orthorhombic BaCaPb (Pnma) by LMBJ -> calculated minimum direct band gap 0.498 eV
LiNbO3-type zinc metagermanate, biaxially strained by -1.6% in the (11-20) plane by HSE -> calculated minimum direct band gap 3.869 eV, median optical excitation energy 12.19 eV
triclinic C₇H₅Cl₂NO₂ (P-1), constrained to the C₇H₅Br₂NO₂ lattice by optB88-vdW -> calculated minimum direct band gap 2.775 eV
ScAgSe2 (C2/m) by rSCAN -> calculated minimum direct band gap 1.401 eV